Computed values

formula & symmetry & case & theory & mean surface energy of the equilibrium shape, from slabs that a learned potential relaxed and DFT didn't [J/m²] & share of the equilibrium shape on its main form of face, from slabs that a learned potential relaxed and DFT didn't [%] & flatness of the equilibrium shape, from slabs that a learned potential relaxed and DFT didn't & elongation of the equilibrium shape, from slabs that a learned potential relaxed and DFT didn't & sphericity of the equilibrium shape, from slabs that a learned potential relaxed and DFT didn't & share of the equilibrium shape on {001}, from slabs that a learned potential relaxed and DFT didn't [%] \\
\hline
KIr2HgPb5 & I4/mcm & face: (0 0 1) & a learned potential, on slabs that it relaxed and DFT didn't & 0.45 & 24 & 1.37 & 1 & 0.93 & 22 \\